With HSE, we obtain for a single As vacancy near where Al2O3 meets the In-terminated (001) face of InAs (8.2 Å into the InAs from interface 2, the lower cation-terminated (001) face of InAs against Al2O3, at a site bonded to 4 In) (remark: one site in one model; one charge is only metastable; this method missed its lab check; includes rebonding) an ε_vert(0→-1) − E_VBM(InAs) of 0.97 eV, a relaxation energy after the vertical transition from charge 0 to -1 of 0.44 eV, an ε_vert(-1→0) − E_VBM(InAs) of 0.10 eV, a relaxation energy after the vertical transition from charge -1 to 0 of 0.43 eV and a ΔQ = (Σ mi ΔR_i²)^½ between charge states 0 and -1 of 15.5 amu^½ Å.